First-principles data

With ωB97X-D3(BJ), we obtain for an intermediate in the gas-phase ligand-exchange reaction NiCl$_2$ + Al(C$_2$H$_5$)$_3$ → Ni(C$_2$H$_5$)Cl + Al(C$_2$H$_5$)$_2$Cl (triplet, with both the old and the new bonds) a r(Ni–Cl) of the scissile bond of 2.42 Å, a Mayer bond order (MBO) of the Ni–Cl bond cleaved during the reaction of 0.43, a r(Al–C) of the scissile bond of 2.07 Å, a Mayer bond order (MBO) of the Al–C bond cleaved during the reaction of 0.65, a Ni-C internuclear distance for the bond formed in going from reactants to products of 2.19 Å and a Mayer bond order of the Ni–C bond formed in the reaction of 0.47.